r²SCAN ΔSCF run on amorphous gallium zinc oxide with an atomic Ga:Zn ratio of 1:1, Ga atom (neighbours O at 1.84, 1.90 and 1.90 Å; H at 1.59 Å; nearest metal Ga at 2.95 Å; 1.59 Å from the defect) at an O vacancy holding one H (charge +1; as H on metal; the missing O was bonded to 1 Ga and 3 Zn; nearest metals Ga at 1.9 Å, Zn at 2.1 Å, Zn at 2.7 Å, Ga at 2.8 Å and Zn at 3.1 Å) (remark: not checked against measurements; a learned potential made the glass; without the cell's charged background, about 0.2 eV higher per unit of positive charge) finished: core-level Ga 2p binding-energy shift (relative to its element's mean in the defect-free film) = 0.56 eV
r²SCAN ΔSCF run on amorphous gallium zinc oxide with an atomic Ga:Zn ratio of 1:2, Ga atom (neighbours O at 1.81, 1.84 and 1.94 Å; H at 1.58 Å; nearest metal Ga at 2.85 Å; 1.58 Å from the defect) at an O vacancy holding one H (charge -1; as H on metal; the missing O was bonded to 2 Ga and 1 Zn; nearest metals Zn at 1.8 Å, Ga at 1.9 Å, Ga at 2.1 Å, Zn at 2.7 Å and Ga at 3.4 Å) (remark: not checked against measurements; a learned potential made the glass; metals trap two of the electrons, and in HSE06 such forms are almost never as stable as charge +1; without the cell's charged background, about 0.2 eV higher per unit of positive charge) finished: core-level Ga 2p binding-energy shift (relative to its element's mean in the defect-free film) = -0.19 eV